Calculated properties

We ran GGA-PBEsol on the (202̄1) face of NiAs-type PdTe and found that its surface energy per unit area is 0.59 J m⁻².
When the (101̄6) face of TiZr₂N [P6₃/mmc, hexagonal] is calculated with r²SCAN, the surface energy per unit area is 1.78 J m⁻².
We ran r²SCAN on the (121) face of CaSeO₄ [I4₁/a, tetragonal] and found that its surface energy per unit area is 0.62 J m⁻².
When the (0001) face of As₁₄Te₁₃S₈ [R3̄, rhombohedral] is calculated with r²SCAN+rVV10, the surface energy per unit area is 0.17 J m⁻².